Cs₂NiCoO₄ in C2, monoclinic by r2SCAN+U => E_form -1.27 eV/atom
Mg4ZnSnSb2 in R3m by vdW-DF-cx => E_form -0.22 eV/atom
MnFeRuSi in F-43m by r2SCAN+rVV10 => E_form -0.37 eV/atom
Ba₃Tm₂W₂O₁₂ in P-4m2, tetragonal by GGA-PBE => E_form -2.91 eV/atom
Ag2VO4 in Cmcm by r²SCAN => E_form -1.34 eV/atom
Mn(OH)Br in P3m1, trigonal by r2SCAN+rVV10 => E_form -1.35 eV/atom
MnP-type VS, non-spin-polarized by r2SCAN+D4 => E_form -1.09 eV/atom [expt.: VS (B8, P63/mmc): formation enthalpy -188 kJ/mol (298 K)]
Ti₅MoSb₂ in Pmmm, orthorhombic by GGA-PBEsol => E_form -0.40 eV/atom